Calculations on the gas-phase ligand-exchange reaction RuH(O)F$_{3}$ + SiH$_{4}$ → RuH$_{2}$(O)F$_{2}$ + SiH$_{3}$F with ωB97M-V//ωB97X-D3(BJ) (remark: not checked against measurements; a species has a lower, rearranged form) yield a heat of reaction ΔH at 298 K of -168.0 kJ/mol, a Gibbs free energy change for the reaction at 100 °C and 1 bar of -174.4 kJ/mol, a Gibbs free energy change for the reaction at 200 °C and 1 bar of -176.1 kJ/mol, a Gibbs free energy change for the reaction at 300 °C and 1 bar of -177.9 kJ/mol and a Gibbs free energy change for the reaction at 400 °C and 1 bar of -179.6 kJ/mol.

With PBE0-D3(BJ)//ωB97X-D3(BJ), we obtain for MoO$_{2}$Br$_{2}$ + HBr → MoO(OH)Br$_{3}$ (addition, gas phase) (remark: not checked against measurements) a heat of reaction ΔH at 298 K of -3.4 kJ/mol.

With r2SCAN-D4//ωB97X-D3(BJ), we obtain for the bimolecular gas-phase exchange RhCl3 + SiH2Cl2 → RhHCl2 + SiHCl3 (remark: not checked against measurements; a ground state's spin is unsure) a heat of reaction ΔH at 298 K of -118.2 kJ/mol.

Calculations on the gas-phase ligand-exchange reaction Al(CH$_{3}$)$_{2}$Cl + SiH(CH$_{3}$)$_{3}$ → AlH(CH$_{3}$)Cl + Si(CH$_{3}$)$_{4}$ with PBE0-D3(BJ)//ωB97X-D3(BJ) (remark: not checked against measurements) yield a heat of reaction ΔH at 298 K of 2.5 kJ/mol.

With PBE0-D3(BJ)//ωB97X-D3(BJ), we obtain for the gas-phase abstraction Ir(acac)(CO)2 + F → Ir(CH3C(O)CHC(CH2)O)(CO)2 + HF (acac: acetylacetonate) (remark: the same calculation in ωB97M-V missed its lab check on transition metals' reaction enthalpies) a heat of reaction ΔH at 298 K of -170.2 kJ/mol.

With PBE0-D3(BJ)//ωB97X-D3(BJ), we obtain for the gas-phase protolysis SiF3CH3 + HF → SiF4 + CH4 a heat of reaction ΔH at 298 K of -118.7 kJ/mol.

With PW6B95-D3(BJ)//ωB97X-D3(BJ), we obtain for the homogeneous gas reaction VOCl$_{3}$ + SiCl$_{2}$ → VO(SiCl$_{3}$)Cl$_{2}$ (bond insertion) (remark: the same calculation in ωB97M-V missed its lab check on transition metals' reaction enthalpies; a species has a lower, rearranged form) a heat of reaction ΔH at 298 K of -126.2 kJ/mol.

With ωB97M-V//ωB97X-D3(BJ), we obtain for the gas-phase protolysis Rh(acac)(cod) + (CH3)2NNH2 → Rh(CH3N(CH3)NH)(cod) + Hacac (Hacac: acetylacetone (enol), acac: acetylacetonate, cod: 1,5-cyclooctadiene) (remark: this method missed its lab check on transition metals' reaction enthalpies) a heat of reaction ΔH at 298 K of 98.1 kJ/mol, a Gibbs free energy change for the reaction at 100 °C and 1 bar of 93.6 kJ/mol, a Gibbs free energy change for the reaction at 200 °C and 1 bar of 92.3 kJ/mol, a Gibbs free energy change for the reaction at 300 °C and 1 bar of 91.1 kJ/mol and a Gibbs free energy change for the reaction at 400 °C and 1 bar of 89.8 kJ/mol.